{"formula": "trigonal silica", "sg": "P3121", "case": "α-quartz type, under purely uniaxial tensile stress along [0001]", "xc": "r2SCAN meta-GGA", "Si-O bond length (most elongated bond of this type) under a tensile strain of 40% [angstrom]": 1.720, "Si-O bond length (most elongated bond of this type) under a tensile strain of 42.5% [angstrom]": 1.738, "Si-O bond length (most elongated bond of this type) under a tensile strain of 45% [angstrom]": 1.751}